When BN(1 1 0) surface (No. 216) (6.4 Å film) is calculated with HSEsol, the ionization energy is 7.50 eV.